DFT results

We ran MACE-MPA-0 (machine-learned potential) on Fe3Al2Si (space group P63/mmc) and found that its ΔHf is -0.31 eV per atom.

We ran r2SCAN meta-GGA on FeAl (space group Imma) and found that its ΔHf is -0.22 eV per atom. Experiment gives FeAl (B2, Pm-3m) a formation enthalpy of -50 kJ/mol.

We ran GGA-PBEsol on ZnHfN2 (space group I-42d) and found that its ΔHf is -0.96 eV per atom.

When Au2Rh2Ge2Se7S (space group Cm) is calculated with HSE06 hybrid DFT, the ΔHf is -0.39 eV per atom.